* TlMoO2F3 [Imma]: r²SCAN+rVV10 shifted to the HSE06 gap direct optical absorption onset E_onset at 1 μm⁻¹ 4.49 eV, calculated absorption onset energy minus bandgap 0.15 eV, direct optical absorption onset E_onset at 10 μm⁻¹ 5.10 eV, coefficient of direct absorption for 589 nm light 0.00 per μm, theoretical maximum power conversion efficiency of a 0.5 μm thick solar cell from direct absorption 0.0 %
* Tl2UBr6 [P-1]: r²SCAN+rVV10 shifted to the HSE06 gap direct optical absorption onset E_onset at 1 μm⁻¹ 3.05 eV, calculated absorption onset energy minus bandgap 0.10 eV, direct optical absorption onset E_onset at 10 μm⁻¹ 5.07 eV, coefficient of direct absorption for 589 nm light 0.00 per μm, theoretical maximum power conversion efficiency of a 0.5 μm thick solar cell from direct absorption 0.9 %
* InP2RbS7 [C2]: r²SCAN+rVV10 shifted to the HSE06 gap direct optical absorption onset E_onset at 1 μm⁻¹ 3.34 eV, calculated absorption onset energy minus bandgap 0.16 eV, direct optical absorption onset E_onset at 10 μm⁻¹ 3.64 eV, coefficient of direct absorption for 589 nm light 0.00 per μm, theoretical maximum power conversion efficiency of a 0.5 μm thick solar cell from direct absorption 2.1 %
* C9H8N2O7 [Fdd2]: r²SCAN+rVV10 shifted to the HSE06 gap direct optical absorption onset E_onset at 1 μm⁻¹ 6.04 eV, calculated absorption onset energy minus bandgap 0.06 eV, direct optical absorption onset E_onset at 10 μm⁻¹ 6.80 eV, coefficient of direct absorption for 589 nm light 0.00 per μm, theoretical maximum power conversion efficiency of a 0.5 μm thick solar cell from direct absorption 0.0 %
* TbY3V4O16 [C222]: r²SCAN shifted to the HSE06 gap (remark: 4f levels left out) direct optical absorption onset E_onset at 1 μm⁻¹ 4.85 eV, calculated absorption onset energy minus bandgap 0.35 eV, direct optical absorption onset E_onset at 10 μm⁻¹ 5.24 eV, coefficient of direct absorption for 589 nm light 0.00 per μm, theoretical maximum power conversion efficiency of a 0.5 μm thick solar cell from direct absorption 0.0 %
* Na3NdS6Tb2 [C2/m]: r²SCAN shifted to the HSE06 gap (remark: 4f levels left out) direct optical absorption onset E_onset at 1 μm⁻¹ 3.85 eV, calculated absorption onset energy minus bandgap 0.71 eV, direct optical absorption onset E_onset at 10 μm⁻¹ 3.91 eV, coefficient of direct absorption for 589 nm light 0.00 per μm, theoretical maximum power conversion efficiency of a 0.5 μm thick solar cell from direct absorption 0.2 %
* CoTeO3 [Pnma]: r²SCAN+U shifted to the HSE06 gap direct optical absorption onset E_onset at 1 μm⁻¹ 4.16 eV, calculated absorption onset energy minus bandgap 0.29 eV, direct optical absorption onset E_onset at 10 μm⁻¹ 4.83 eV, coefficient of direct absorption for 589 nm light 0.00 per μm, theoretical maximum power conversion efficiency of a 0.5 μm thick solar cell from direct absorption 0.0 %
* yttrium molybdate [C2/c]: r²SCAN shifted to the HSE06 gap direct optical absorption onset E_onset at 1 μm⁻¹ 4.79 eV, calculated absorption onset energy minus bandgap 0.16 eV, direct optical absorption onset E_onset at 10 μm⁻¹ 4.95 eV, coefficient of direct absorption for 589 nm light 0.00 per μm, theoretical maximum power conversion efficiency of a 0.5 μm thick solar cell from direct absorption 0.0 %
* BaLa2O4 [C2/c]: r²SCAN shifted to the HSE06 gap direct optical absorption onset E_onset at 1 μm⁻¹ 5.42 eV, calculated absorption onset energy minus bandgap 0.66 eV, direct optical absorption onset E_onset at 10 μm⁻¹ 5.85 eV, coefficient of direct absorption for 589 nm light 0.00 per μm, theoretical maximum power conversion efficiency of a 0.5 μm thick solar cell from direct absorption 0.0 %
* LiO7P2Tl [P2_1]: r²SCAN shifted to the HSE06 gap direct optical absorption onset E_onset at 1 μm⁻¹ 4.78 eV, calculated absorption onset energy minus bandgap 0.52 eV, direct optical absorption onset E_onset at 10 μm⁻¹ 5.11 eV, coefficient of direct absorption for 589 nm light 0.00 per μm, theoretical maximum power conversion efficiency of a 0.5 μm thick solar cell from direct absorption 0.0 %
* DyNaSe2 [R-3m]: r²SCAN+rVV10 shifted to the HSE06 gap (remark: 4f levels left out) direct optical absorption onset E_onset at 1 μm⁻¹ 3.66 eV, calculated absorption onset energy minus bandgap 1.04 eV, direct optical absorption onset E_onset at 10 μm⁻¹ 3.72 eV, coefficient of direct absorption for 589 nm light 0.00 per μm, theoretical maximum power conversion efficiency of a 0.5 μm thick solar cell from direct absorption 0.5 %
* Fr2Zr(PO4)2 [P-3m1]: r²SCAN shifted to the HSE06 gap direct optical absorption onset E_onset at 1 μm⁻¹ 6.11 eV, calculated absorption onset energy minus bandgap 0.21 eV, direct optical absorption onset E_onset at 10 μm⁻¹ 6.31 eV, coefficient of direct absorption for 589 nm light 0.00 per μm, theoretical maximum power conversion efficiency of a 0.5 μm thick solar cell from direct absorption 0.0 %
* TlSe-type InKS2: r²SCAN shifted to the HSE06 gap direct optical absorption onset E_onset at 1 μm⁻¹ 3.29 eV, calculated absorption onset energy minus bandgap 0.05 eV, direct optical absorption onset E_onset at 10 μm⁻¹ 4.03 eV, coefficient of direct absorption for 589 nm light 0.00 per μm, theoretical maximum power conversion efficiency of a 0.5 μm thick solar cell from direct absorption 2.2 %
* Cs2MgNiCl6 [P-3m1]: r²SCAN+U+rVV10 shifted to the HSE06 gap direct optical absorption onset E_onset at 1 μm⁻¹ 4.69 eV, calculated absorption onset energy minus bandgap 0.17 eV, direct optical absorption onset E_onset at 10 μm⁻¹ 5.05 eV, coefficient of direct absorption for 589 nm light 0.00 per μm, theoretical maximum power conversion efficiency of a 0.5 μm thick solar cell from direct absorption 0.0 %
* Cl4Hg2K2O3S [P2_1/m]: r²SCAN shifted to the HSE06 gap direct optical absorption onset E_onset at 1 μm⁻¹ 3.92 eV, calculated absorption onset energy minus bandgap 0.43 eV, direct optical absorption onset E_onset at 10 μm⁻¹ 4.04 eV, coefficient of direct absorption for 589 nm light 0.00 per μm, theoretical maximum power conversion efficiency of a 0.5 μm thick solar cell from direct absorption 0.1 %
* scandium bromide [C2/m]: r²SCAN+rVV10 shifted to the HSE06 gap direct optical absorption onset E_onset at 1 μm⁻¹ 4.31 eV, calculated absorption onset energy minus bandgap 0.26 eV, direct optical absorption onset E_onset at 10 μm⁻¹ 4.41 eV, coefficient of direct absorption for 589 nm light 0.00 per μm, theoretical maximum power conversion efficiency of a 0.5 μm thick solar cell from direct absorption 0.0 %
* AsBe2H2Rb [Cmcm]: r²SCAN shifted to the HSE06 gap direct optical absorption onset E_onset at 1 μm⁻¹ 3.70 eV, calculated absorption onset energy minus bandgap 0.62 eV, direct optical absorption onset E_onset at 10 μm⁻¹ 4.36 eV, coefficient of direct absorption for 589 nm light 0.00 per μm, theoretical maximum power conversion efficiency of a 0.5 μm thick solar cell from direct absorption 1.0 %
* NaPb2LaCl8 [P2/m]: r²SCAN+rVV10 shifted to the HSE06 gap direct optical absorption onset E_onset at 1 μm⁻¹ 4.78 eV, calculated absorption onset energy minus bandgap 0.21 eV, direct optical absorption onset E_onset at 10 μm⁻¹ 5.03 eV, coefficient of direct absorption for 589 nm light 0.00 per μm, theoretical maximum power conversion efficiency of a 0.5 μm thick solar cell from direct absorption 0.0 %
* Tl3Y(PO4)2 [P-3m1]: r²SCAN shifted to the HSE06 gap direct optical absorption onset E_onset at 1 μm⁻¹ 4.68 eV, calculated absorption onset energy minus bandgap 0.10 eV, direct optical absorption onset E_onset at 10 μm⁻¹ 4.91 eV, coefficient of direct absorption for 589 nm light 0.00 per μm, theoretical maximum power conversion efficiency of a 0.5 μm thick solar cell from direct absorption 0.0 %
* Cs3BiF6 [P21/c]: r²SCAN shifted to the HSE06 gap direct optical absorption onset E_onset at 1 μm⁻¹ 6.37 eV, calculated absorption onset energy minus bandgap 0.05 eV, direct optical absorption onset E_onset at 10 μm⁻¹ 6.40 eV, coefficient of direct absorption for 589 nm light 0.00 per μm, theoretical maximum power conversion efficiency of a 0.5 μm thick solar cell from direct absorption 0.0 %
* CsAgI2 [I4/mcm]: r²SCAN+rVV10 shifted to the HSE06 gap direct optical absorption onset E_onset at 1 μm⁻¹ 3.80 eV, calculated absorption onset energy minus bandgap 0.05 eV, direct optical absorption onset E_onset at 10 μm⁻¹ 4.57 eV, coefficient of direct absorption for 589 nm light 0.00 per μm, theoretical maximum power conversion efficiency of a 0.5 μm thick solar cell from direct absorption 0.3 %
* CaTeO4 [P2/c]: r²SCAN shifted to the HSE06 gap direct optical absorption onset E_onset at 1 μm⁻¹ 4.29 eV, calculated absorption onset energy minus bandgap 0.46 eV, direct optical absorption onset E_onset at 10 μm⁻¹ 4.81 eV, coefficient of direct absorption for 589 nm light 0.00 per μm, theoretical maximum power conversion efficiency of a 0.5 μm thick solar cell from direct absorption 0.0 %
* Sr2YBiO6 [R-3]: r²SCAN shifted to the HSE06 gap direct optical absorption onset E_onset at 1 μm⁻¹ 4.26 eV, calculated absorption onset energy minus bandgap 0.29 eV, direct optical absorption onset E_onset at 10 μm⁻¹ 4.55 eV, coefficient of direct absorption for 589 nm light 0.00 per μm, theoretical maximum power conversion efficiency of a 0.5 μm thick solar cell from direct absorption 0.0 %
* GaAl(BO3)2 [R-3]: r²SCAN shifted to the HSE06 gap direct optical absorption onset E_onset at 1 μm⁻¹ 7.07 eV, calculated absorption onset energy minus bandgap 0.01 eV, direct optical absorption onset E_onset at 10 μm⁻¹ 8.04 eV, coefficient of direct absorption for 589 nm light 0.00 per μm, theoretical maximum power conversion efficiency of a 0.5 μm thick solar cell from direct absorption 0.0 %